Computed values

Calculations on YRhGe2 (Immm) with DFT-r2SCAN yield a phonon cutoff energy of 34 meV.

With HSE06+SOC, we obtain for hole transport in ScIn(BO3)2 (#148) a maximum PF/τ at 300 K of 21 ×10¹⁰ W/(m K² s), a maximum PF/τ at 600 K of 46 ×10¹⁰ W/(m K² s) and a maximum PF/τ at 900 K of 58 ×10¹⁰ W/(m K² s).

With r²SCAN+SOC, we obtain for hole transport in Hg(OH)F (#19) an absolute Seebeck coefficient S(T = 300 K) at doping level N = 1e+18 cm⁻³ of 640 μV K⁻¹, an absolute Seebeck coefficient S(T = 300 K) at doping level N = 1e+19 cm⁻³ of 444 μV K⁻¹, an absolute Seebeck coefficient S(T = 300 K) at doping level N = 1e+20 cm⁻³ of 259 μV K⁻¹ and an absolute Seebeck coefficient S(T = 300 K) at doping level N = 1e+21 cm⁻³ of 112 μV K⁻¹.

With DFT-r2SCAN, we obtain for Li2SO4·H2O (#4) (remark: without LO-TO splitting) a highest-frequency Γ mode without LO–TO splitting of 3646 1/cm.

Calculations on Rb2BiMoO4(PO4) (#73) with DFT-r2SCAN yield an rms atomic displacement of rubidium per Cartesian direction at 0 K of 0.054 Å, an rms atomic displacement of bismuth per Cartesian direction at 0 K of 0.033 Å, an rms atomic displacement of molybdenum per Cartesian direction at 0 K of 0.041 Å, an rms atomic displacement of phosphorus per Cartesian direction at 0 K of 0.043 Å and an rms atomic displacement of oxygen per Cartesian direction at 0 K of 0.068 Å.

With HSE06+SOC, we obtain for hole transport in Cu2HgSnS4 (#121) an absolute Seebeck coefficient S(T = 300 K) at doping level N = 1e+18 cm⁻³ of 498 μV K⁻¹, an absolute Seebeck coefficient S(T = 300 K) at doping level N = 1e+19 cm⁻³ of 309 μV K⁻¹, an absolute Seebeck coefficient S(T = 300 K) at doping level N = 1e+20 cm⁻³ of 168 μV K⁻¹ and an absolute Seebeck coefficient S(T = 300 K) at doping level N = 1e+21 cm⁻³ of 59 μV K⁻¹.

With DFT-r2SCAN, we obtain for MgCd3Te4 (#38) a temperature derivative of the valence band maximum energy at 300 K without thermal expansion of 0.21 meV/K, a zero-point shift ΔE_VBM without lattice expansion of 27 meV and an electron–phonon renormalisation of the valence band maximum at 300 K with fixed lattice parameters of 77 meV.

With DFT-r2SCAN, we obtain for Lu2MoO6 (#121) a vibrational frequency with the highest IR intensity of 801 1/cm, a highest infrared intensity among the vibrational modes of 2835 km/mol, a combined IR intensity of all vibrational modes of 7643 km/mol and a frequency of the highest polar LO mode of 987 1/cm.

With DFT-r2SCAN, we obtain for CuSO4 (#62) (T/K = 600) a κL along a of 1.7 W/(m·K), a lattice contribution to the b-axis thermal conductivity of 1.5 W/(m·K) and a c-axis lattice thermal conductivity of 1.3 W/(m·K).

Calculations on Ca3Si2As4 (#15) (T/K = 300) with DFT-r2SCAN yield a median free path of the heat carriers of 36 nm, a median group velocity of heat-carrying phonons of 2.5 km/s and a thermal-conductivity-weighted median phonon lifetime of 13 ps.

With r²SCAN+U, we obtain for Cr2(PO4)(P2O7) (#15) (remark: without LO-TO splitting) a highest-frequency Γ mode without LO–TO splitting of 1138 1/cm.

Calculations on SrLaCrO4 (#107) (T/K = 600) with r²SCAN+U yield a cubic force at classical thermal amplitudes (% of harmonic) of 18, a four-phonon percentage of the total scattering rate of heat-carrying phonons of 17 and a tunnelling contribution as a percentage of thermal conductivity of 17.

Calculations on electrons in Ca3V2O8 (C2/m) with HSE06+SOC yield a maximum PF/τ at 300 K of 12 ×10¹⁰ W/(m K² s), a maximum PF/τ at 600 K of 20 ×10¹⁰ W/(m K² s) and a maximum PF/τ at 900 K of 22 ×10¹⁰ W/(m K² s).

Calculations on ZnCoAl4O8 (#216) with r²SCAN+U (remark: without LO-TO splitting) yield a highest-frequency Γ mode without LO–TO splitting of 786 1/cm.

With DFT-HSE06, we obtain for InTeI (P21/c) an electronic part of the relative permittivity (εel) of 6.01, a refractive index n of 2.45, a birefringence of 0.389, a normal-incidence reflectance below the band gap of 0.177 and an electronic part of the polarisability (αel) of 17.5 Å³ per formula unit.

With DFT-r2SCAN, we obtain for AlNb3(PO4)6 (R3) a C15 of 2.3 GPa.